First-principles data

Task: estimate the N12 result for a neutral Sn vacancy (site 1 of 3) in La2AgAu3Sn4 (P-4m2) (30-atom cell, from the pure elements) (remark: doubtful: it includes the strain energy of another functional's geometry).
Answer: energy of formation 1.37 eV

Q: What does r²SCAN give for $\mathrm{V_{Au}}^{0}$ in orthorhombic Au-In-Sn compound Au$_{4}$In$_{5}$Sn$_{3}$ (Fmm2) (24-atom cell, μ$_{i}$ = μ$_{i}$(pure element))?
A: The energy of formation is 1.07 eV.

Task: estimate the r²SCAN result for $\mathrm{V_{Zr}}^{0}$ in hexagonal zirconium palladium antimonide (ZrPd$_{2}$Sb) (P6$_{3}$/mmc) (32-atom cell, μ$_{i}$ = μ$_{i}$(pure element)).
Answer: energy of formation 2.98 eV

Task: estimate the r2SCAN+rVV10 result for a neutral Li vacancy defect (Vac<sub>Li</sub>) (site 1 of 2) in InAgLi<sub>2</sub>Cl<sub>6</sub> (R3) (30-atom supercell, referenced to the pure elements).
Answer: energy of formation 4.34 eV

Q: What does BEEF-vdW give for $\mathrm{N_{i}}^{0}$ in rhombohedral palladium silver boride (Pd$_{2}$AgB) (R3m) (28-atom cell, μ$_{i}$ = μ$_{i}$(pure element)) (remark: doubtful: it includes the strain energy of another functional's geometry)?
A: The energy of formation is 1.90 eV.

Task: estimate the GGA-PBEsol result for $\mathrm{V_{Sn}}^{0}$ in orthorhombic Sn$_{2}$Ge$_{3}$Si$_{3}$ (Amm2) (32-atom cell, μ$_{i}$ = μ$_{i}$(pure element)).
Answer: energy of formation 1.84 eV

Task: estimate the HSE result for a neutral Rb vacancy (next to 4 As, 2 Cs, 4 Cu and 5 Rb) in CsRb3Cu2As2 (Pm) (32-atom cell, from the pure elements) (remark: doubtful: it includes the strain energy of another functional's geometry).
Answer: energy of formation 1.17 eV

Task: estimate the GGA-PBEsol result for $\mathrm{S_{Se}}^{0}$ (next to 3 Cd and 1 Zn) in triclinic Cd$_{3}$Zn$_{5}$S$_{5}$Se$_{3}$ (P1) (32-atom cell, μ$_{i}$ = μ$_{i}$(pure element)).
Answer: energy of formation -0.33 eV

Task: estimate the PET-MAD-S 1.6+D3(BJ) (machine-learned potential) result for $\mathrm{V_{Se}}^{0}$ (site 3 of 7) in trigonal Sn$_{3}$GeSSe$_{7}$ (P3m1) (48-atom cell, μ$_{i}$ = μ$_{i}$(pure element)).
Answer: energy of formation 0.73 eV

Q: What does r²SCAN give for $\mathrm{V_{S}}^{0}$ (site 2 of 7) in monoclinic indium tin sulfide (In$_{2}$Sn$_{3}$S$_{7}$) (P2$_{1}$/m) (48-atom cell, μ$_{i}$ = μ$_{i}$(pure element))?
A: The energy of formation is 1.69 eV.

Q: What does PBEsol+D3(BJ) give for $\mathrm{V_{Bi}}^{0}$ (next to 2 Se and 4 Te) in a sheet of Bi$_{4}$Sb$_{2}$SeTe$_{8}$ (30-atom cell, μ$_{i}$ = μ$_{i}$(pure element)) (remark: doubtful: it includes the strain energy of another functional's geometry)?
A: The energy of formation is 2.22 eV.

Q: What does r²SCAN give for $\mathrm{V_{U}}^{0}$ in monoclinic Cs$_{2}$UO$_{2}$Cl$_{4}$ (C2/m) (36-atom cell, μ$_{i}$ = μ$_{i}$(pure element)) (remark: doubtful: it includes the strain energy of another functional's geometry)?
A: The energy of formation is 16.21 eV.

Task: estimate the optB88-vdW result for $\mathrm{Sn_{As}}^{0}$ (site 1 of 2) in trigonal Sn$_{2}$AsTe (P$\bar{3}$m1) (36-atom cell, μ$_{i}$ = μ$_{i}$(pure element)) (remark: doubtful: it includes the strain energy of another functional's geometry).
Answer: energy of formation 0.29 eV

Q: What does GGA-PBEsol give for a neutral Pt-on-Ni antisite (next to 4 Co, 4 Ni and 4 Pt) in FeCo2PtNi4 (P4mm) (32-atom cell, from the pure elements)?
A: The energy of formation is 0.26 eV.

Task: estimate the HSE result for a neutral F vacancy (site 2 of 6) in a sheet of MnAs2F12 (45-atom cell, from the pure elements) (remark: doubtful: it includes the strain energy of another functional's geometry).
Answer: energy of formation 4.86 eV

Q: What does optPBE-vdW give for $\mathrm{Si_{Ge}}^{0}$ (site 3 of 3) in rhombohedral Co$_{8}$Ge$_{5}$Si$_{3}$ (R3) (32-atom cell, μ$_{i}$ = μ$_{i}$(pure element)) (remark: doubtful: it includes the strain energy of another functional's geometry)?
A: The energy of formation is -0.83 eV.

Q: What does r2SCAN+rVV10 give for $\mathrm{V_{Si}}^{0}$ (10-fold site) in orthorhombic iridium cobalt silicide (IrCo$_{3}$Si$_{2}$) (Pmc2$_{1}$) (24-atom cell, μ$_{i}$ = μ$_{i}$(pure element)) (remark: doubtful: it includes the strain energy of another functional's geometry)?
A: The energy of formation is 2.82 eV.

Q: What does r²SCAN give for a neutral Co vacancy (next to 6 Co, 1 Ni and 5 Pd) in Co5Pd4Ni3 (Cm) (36-atom cell, from the pure elements) (remark: doubtful: it includes the strain energy of another functional's geometry)?
A: The energy of formation is 1.08 eV.

Q: What does r²SCAN give for a neutral W vacancy (site 2 of 8) in Ta3NbW8 (P3m1) (36-atom cell, from the pure elements)?
A: The energy of formation is 4.82 eV.

Task: estimate the SevenNet-l3i5 (machine-learned potential) result for $\mathrm{Ag_{Al}}^{0}$ (site 2 of 3) in rhombohedral Ag-Al compound Ag$_{4}$Al$_{3}$ (R3m) (supercell of 28 atoms, under aluminum-rich conditions).
Answer: energy of formation 0.03 eV

Task: estimate the HSE result for $\mathrm{V_{Ga}}^{0}$ (site 3 of 3) in orthorhombic indium gallium aluminum antimonide (In$_{2}$Ga$_{3}$Al$_{2}$Sb$_{7}$) (Imm2) (28-atom cell, μ$_{i}$ = μ$_{i}$(pure element)) (remark: doubtful: it includes the strain energy of another functional's geometry).
Answer: energy of formation 3.13 eV

Task: estimate the GGA-PBEsol result for $\mathrm{Li_{Fe}}^{0}$ (site 3 of 3) in monoclinic lithium niobium iron oxide (Li$_{4}$NbFe$_{3}$O$_{12}$) (P2) (40-atom cell, μ$_{i}$ = μ$_{i}$(pure element)) (remark: not the ground state).
Answer: energy of formation 4.55 eV

Task: estimate the HSE result for a neutral Se vacancy (3-fold site) in Ga2Se3 (I41md) (40-atom cell, Ga-rich).
Answer: energy of formation 1.19 eV

Q: What does r²SCAN give for $\mathrm{H_{i}}^{0}$ in cubic La-Sc-Ga compound LaScGa$_{2}$ (Fm$\bar{3}$m) (32-atom cell, μ$_{i}$ = μ$_{i}$(pure element)) (remark: doubtful)?
A: The energy of formation is 0.14 eV.

Task: estimate the SevenNet-0 (machine-learned potential) result for $\mathrm{V_{Li}}^{0}$ in orthorhombic rubidium lithium bromide (RbLiBr$_{2}$) (Immm) (40-atom cell, μ$_{i}$ = μ$_{i}$(pure element)).
Answer: energy of formation 2.26 eV

Q: What does r²SCAN give for $\mathrm{Sn_{Zn}}^{0}$ in monoclinic barium tin zinc antimonide (BaSnZnSb$_{2}$) (Cc) (30-atom cell, μ$_{i}$ = μ$_{i}$(pure element))?
A: The energy of formation is 1.01 eV.

Q: What does PET-OMat-S (machine-learned potential) give for $\mathrm{Ni_{Fe}}^{0}$ (next to 2 Co, 4 Fe, 5 Ni and 1 Pd) in monoclinic Fe-Co-Pd-Ni compound Fe$_{6}$Co$_{2}$PdNi$_{3}$ (P2/m) (24-atom cell, μ$_{i}$ = μ$_{i}$(pure element))?
A: The energy of formation is -0.10 eV.

Task: estimate the LDA result for neutral vanadium on the W site in cubic V-W compound V$_{3}$W (Fm$\bar{3}$m) (supercell of 32 atoms, under tungsten-rich conditions) (remark: doubtful: it includes the strain energy of another functional's geometry).
Answer: energy of formation 0.40 eV

Task: estimate the HSE result for $\mathrm{S_{Cl}}^{0}$ in monoclinic Mn$_{2}$SCl$_{2}$ (C2/m) (30-atom cell, μ$_{i}$ = μ$_{i}$(pure element)) (remark: doubtful: it includes the strain energy of another functional's geometry).
Answer: energy of formation 2.29 eV

Q: What does r²SCAN give for $\mathrm{O_{i}}^{0}$ in monoclinic Hf$_{4}$Zr$_{4}$CN$_{7}$ (Cm) (48-atom cell, μ$_{i}$ = μ$_{i}$(pure element)) (remark: doubtful)?
A: The energy of formation is -0.83 eV.

Q: What does r²SCAN give for a neutral O vacancy in ceria (CeO2) (Fm-3m) (48-atom cell, O-rich) (remark: doubtful: it includes the strain energy of another functional's geometry)?
A: The energy of formation is 3.74 eV.

Task: estimate the BEEF-vdW result for $\mathrm{V_{Ga}}^{0}$ (site 1 of 3) in tetragonal Ba-Pd-Au-Ga compound Ba$_{2}$PdAu$_{3}$Ga$_{4}$ (P$\bar{4}$m2) (30-atom cell, μ$_{i}$ = μ$_{i}$(pure element)) (remark: doubtful: it includes the strain energy of another functional's geometry).
Answer: energy of formation 0.63 eV